We ran r2SCAN meta-GGA on tetragonal (P42/nmc) ZrO2 with Eu on 12.5% of the cation sites and compensating vacancies on 3.12% of the O sites (stress-free, one quasi-random Zr28Eu4O62 cell) (remark: the same calculation in r2SCAN+rVV10 missed its lab check; the tetragonal cell is distorted, and is tetragonal only on average; the cell is held, and may deform if free) and found that its orientationally averaged static dielectric constant, clamped cell is 37.7, its smallest eigenvalue of the static ε_r tensor at zero strain change is 30.3, its median principal value of the static relative permittivity tensor, constant strain is 35.2 and its largest principal static relative permittivity ε^S is 47.7.
When the reaction Ti(OiPr)4 → Ti(OiPr)3* + OiPr* (dissociative adsorption) on bare monoclinic ZrO2(-111) (1.33 nm² cell) is calculated with HSE06-D3(BJ)//r²SCAN+rVV10 (remark: r2SCAN+rVV10 missed its lab check on barriers; a higher saddle may lie on the way; the saddle covers only a later part of the step), the energy barrier relative to the adsorbed reactants is 0.56 eV and the saddle-point energy relative to the reactant asymptote is -3.57 eV.